First-principles data

The initial uptake of MoCl5 after the inhibitor pyrrole (100 Pa; a full layer wherever it stays) on bare Mo(110) versus amorphous Si3N4 with 4.3 NH2 and 4.3 NH per nm² (p_precursor = 10 Pa) was studied in transition-state theory on r²SCAN+rVV10 (no better than guessing on published processes) (remark: this method missed its lab check on sticking probabilities; first steps on ideal surfaces, not a film's selectivity; one patch of a glass that a learned potential made; the slab has a lower form; this approach missed its lab check on selectivity; uptake on Mo(110) is rough; uptake on Si3N4 is rough), where its log10 of the uptake rate on Mo(110) over that on Si3N4 (250 °C) equals 0.0 and its log10 of the uptake rate on Mo(110) over that on Si3N4 (400 °C) equals -0.9.